formula  system  theory  remark  Zr-91 spin-dipolar hyperfine constant A_dip (A∥ = A_iso + 2A_dip) [MHz]
monoclinic ZrO₂  pair made of lanthanum replacing zirconium and lanthanum replacing zirconium, charge -1, spin 1/2, about C1 symmetry, nucleus: Zr with 7 O at 2.07 to 2.20 Å, 2.18 Å from the atom with the most spin  HSE06 hybrid DFT  this charge is never the stable one; the isotropic part lacks core polarization  -0.60